Simulation summary

* the reaction HCOOH* → HCOO* + H* on Ru(10-15) precovered with 8.9 CO per nm², 1.35 nm² cell: rev-vdW-DF2 (remark: this method missed its lab check on clean surfaces' barriers; the search may have missed a lower arrangement of the layer) ETS − E(separately adsorbed products) 1.01 eV, transition-state energy relative to that on the clean surface, both referenced to the gas phase 0.45 eV
* bond-breaking step CH3CH2I* → CH2CH2I* + hydrogen adatom on molybdenum (110) with a preadsorbed CH2CHCHCH2 density of 1.8 nm⁻², supercell area of 1.12 nm²: rev-vdW-DF2 (remark: this method missed its lab check on clean surfaces' barriers; an adsorbed state may be short-lived; the layer has a lower arrangement that the search missed; the saddle is mainly another motion than the bond's breaking; further bonds break past the saddle) ETS − E(separately adsorbed products) 0.66 eV
* dissociation of adsorbed Si3H8 into adsorbed SiH3SiH2SiH2 and H on O-covered, Si-terminated tetragonal WSi2(112) (12.9 O nm⁻²), supercell area of 1.24 nm²: r²SCAN+rVV10//rev-vdW-DF2 (remark: the same calculation in rev-vdW-DF2 missed its lab check on clean surfaces' barriers; the surface itself rearranges; may include a further rebuilding of the surface) ETS − E(separately adsorbed products) 1.63 eV, transition-state energy relative to the gas-phase reactant 0.40 eV